According to HSE06, In2S3 [P21/m] has a calculated smallest direct gap of 2.311 eV. As measured, In2S3 (β, I41/amd) has a smallest direct gap of 2.03 eV (300 K, optical).
At the DSH level, C10H6S2 [P-1] shows a calculated smallest direct gap of 4.561 eV.
According to HSE06, CdPbSTe [R3m] has a calculated smallest direct gap of 1.169 eV.
At the HSE06+D3 level, Hf2PtSe3Te3 [Cm] (+0.8% uniaxial strain along [100]) shows a calculated smallest direct gap of 0.887 eV, an energy relative to the unstrained cell of 0.043 meV/atom and a uniaxial stress, positive in tension of 0.127 GPa.